Simulation summary

[PBEsol] Rh3Sn (I4/mmm, no. 139), (100) slab, 4.0 Å film: work function φ = 4.77 eV
[PBEsol] Cu3Sn, slab model of the (0001) surface, about 8 Å thick, with Sb for the outermost Sn: work function φ = 4.46 eV
[rMS-RPBEl] In8Sn (I4/mmm, no. 139), (001) slab, 7.5 Å film: work function φ = 3.84 eV
[r2SCAN+SOC] ordered Zr0.4Ti0.6N (Immm, no. 71), (010) slab, 4.4 Å film: work function φ = 2.63 eV